Computed values

Calculations on TaMo in Cmmm with PET-OMat-S (machine-learned potential) yield a Voigt–Reuss–Hill shear modulus of 63.63 GPa, a Young's modulus (Voigt–Reuss–Hill average) of 174.1 GPa, a Poisson's ratio (Voigt–Reuss–Hill average) of 0.368, a speed of sound (longitudinal, polycrystalline) of 4.736 km/s, an aggregate shear-wave velocity VS of 2.164 km/s and a Debye temperature from elastic constants of 282.8 K.
With PET-OMat-S (machine-learned potential), we obtain for AgCoPdSn in Pm a Voigt–Reuss–Hill shear modulus of 24.72 GPa, a Young's modulus (Voigt–Reuss–Hill average) of 68.82 GPa, a Poisson's ratio (Voigt–Reuss–Hill average) of 0.392, a speed of sound (longitudinal, polycrystalline) of 3.743 km/s, an aggregate shear-wave velocity VS of 1.577 km/s and a Debye temperature from elastic constants of 209.1 K.
Calculations on NaAuSe in P4/nmm with PET-OMat-S (machine-learned potential) yield a Voigt–Reuss–Hill shear modulus of 9.16 GPa, a Young's modulus (Voigt–Reuss–Hill average) of 25.36 GPa, a second-order elastic constant C11 of 44.25 GPa, a second-order elastic constant C12 of 37.83 GPa, a second-order elastic constant C13 of 27.14 GPa and a second-order elastic constant C33 of 55.91 GPa.
Calculations on HfNbC2 in P4/mmm with PET-OMAD-S (machine-learned potential) yield a Voigt–Reuss–Hill shear modulus of 160.0 GPa, a Young's modulus (Voigt–Reuss–Hill average) of 396.6 GPa, a second-order elastic constant C11 of 460.4 GPa, a second-order elastic constant C12 of 203.3 GPa, a second-order elastic constant C13 of 95.73 GPa and a second-order elastic constant C33 of 573.6 GPa.
With r2SCAN meta-GGA, we obtain for In2AsSb in P-4m2 (remark: doubtful) a Voigt–Reuss–Hill shear modulus of 20.40 GPa, a Young's modulus (Voigt–Reuss–Hill average) of 53.82 GPa, a second-order elastic constant C11 of 73.59 GPa, a second-order elastic constant C12 of 36.78 GPa, a second-order elastic constant C13 of 38.33 GPa and a second-order elastic constant C33 of 71.87 GPa.
Calculations on Co3Ru2Si10 in I4/mmm with PET-OMat-S (machine-learned potential) yield a Voigt–Reuss–Hill shear modulus of 52.33 GPa, a Young's modulus (Voigt–Reuss–Hill average) of 141.3 GPa, a second-order elastic constant C11 of 211.1 GPa, a second-order elastic constant C12 of 103.2 GPa, a second-order elastic constant C13 of 147.3 GPa and a second-order elastic constant C33 of 205.5 GPa.
With DFT (PBE), we obtain for In2GaAs3 in P3m1 (fixed In2GaP3 cell) a Voigt–Reuss–Hill shear modulus of 27.50 GPa, a Young's modulus (Voigt–Reuss–Hill average) of 74.57 GPa, a second-order elastic constant C11 of 127.6 GPa, a second-order elastic constant C12 of 66.94 GPa, a second-order elastic constant C13 of 61.21 GPa and a second-order elastic constant C33 of 140.9 GPa.
Calculations on B5AlP4As2 in Cm with GFN1-xTB (tight binding) yield a Voigt–Reuss–Hill shear modulus of 92.99 GPa, a Young's modulus (Voigt–Reuss–Hill average) of 226.5 GPa, a Poisson's ratio (Voigt–Reuss–Hill average) of 0.218, an empirical-model Hv of 14.04 GPa, a speed of sound (longitudinal, polycrystalline) of 8.494 km/s and an aggregate shear-wave velocity VS of 5.101 km/s.